First-principles data

[HSE06 hybrid DFT] K₆MgO₄(213̄0) surface [#186], K-terminated, with K (out of KMgO), K, a half-occupied layer of O, a half-occupied layer of O, 2 K, a half-occupied layer of O, MgO (out of KMgO) and K beneath, from the bulk band edges (remark: The ionisation energy lies outside the usual range, so it may be wrong): electron affinity = -0.92 eV
[HSE06 hybrid DFT] C₁₂H₁₀Eu₂O₁₆(11̄0) surface [#2], H-terminated, with a half-occupied layer of O and H beneath, from the bulk band edges: electron affinity = 5.14 eV